Calculated properties

formula; symmetry; method; enthalpy of mixing ΔH_mix from the Pmn21 end members Mg2BiSbN4 and Zn2BiSbN4 [meV per atom]
MgZnBiSbN4; #7; r2SCAN; 2.310